Formula	Symmetry	Case	Functional	Remark	Result
Hf4Zn	Fmmm	-	DFT (PBEsol)	-	N(E) within ~0.4 eV of EF 1.054 states/eV per atom
Y2SiS	I41/amd, No. 141	neutral Vac_S, 32-atom cell, μi = μi(pure element)	PET-OMAD-S (machine-learned potential)	-	energy of formation 4.8 eV
Ru9Ir7	P3m1	Pd substituting for Ru (site 7 of 9), 3.7% Pd	hybrid DFT (HSE06)	-	N(E) within ~0.4 eV of EF 0.725 states/eV per atom
(0001) Pd2Ag7 surface	P-31m, No. 162	13.9 Å thick	hybrid DFT (HSE06)	doubtful	N(E) within ~0.2 eV of EF 0.202 states/eV per atom
perovskite calcium stannate	-	Na_Ca, 1 of 8 replaced	DFT (PBEsol)	-	cell spin magnetic moment 0.965 μB; maximum spin magnetic moment on a single atom 0.120 μB
(11-20) TiTa2NbMo4 surface	R-3m, No. 166	6.8 Å thick	hybrid DFT (HSE06)	-	theoretical energy gap 0.0 eV
(110) PtPdCu2 surface	Fm-3m, No. 225	10.5 Å thick	MGGAC	-	electron work function 5.3 eV
(010) TiIr2 surface	Cmmm, No. 65	11.8 Å thick	SCAN+rVV10	doubtful: it includes the strain energy of another functional's geometry	surface energy σ 3.6 J/m²
Si13C	Imm2, No. 44	neutral Vac_Si (site 3 of 7), calculated in a cell of 28 atoms	DFT (r2SCAN)	doubtful: the moment doesn't fit the electron count, so bands are partly filled on this k-mesh	theoretical energy of the lowest unoccupied state relative to the highest occupied state 0.000 eV
Hf5TiN6	P-6m2	V substituting for Ti, 1 in 4	DFT (PBEsol)	-	N(E) within ~0.4 eV of EF 0.269 states/eV per atom
delta-AuSn	P63/mmc	Mg substituting for Sn, 1 in 16	SevenNet-l3i5 (machine-learned potential)	-	substitution energy -0.7 eV
(10-10) MgScPd4Ga2 surface	R-3m, No. 166	5.1 Å thick	DFT (PBEsol)	-	electron work function 4.0 eV
La4HfZrRu2As4O4	I-42m, No. 121	-	vdW-DF	-	N(E) within ~0.4 eV of EF 0.281 states/eV per atom
LaHg2	-	slab model of the (11-20) surface, approximately 8 Å thick	DFT (r2SCAN)	-	N(E) within ~0.2 eV of EF 0.909 states/eV per atom
(100) UCuSb2 surface	P4/nmm, No. 129	6.4 Å thick	DFT-LDA	-	N(E) within ~0.2 eV of EF 2.643 states/eV per atom; near-EF spin polarization 86.44 %; maximum spin magnetic moment on a single atom 2.135 μB
Zr2VSe6	R-3	-	r2SCAN+D3(BJ)	-	lattice constant a 6.354 angstrom; c-axis length 18.20 angstrom; ρ 5.537 g cm⁻³; average nearest-neighbour interatomic distance 2.580 angstrom; average bond length from Zr to its 6 closest atoms 2.669 angstrom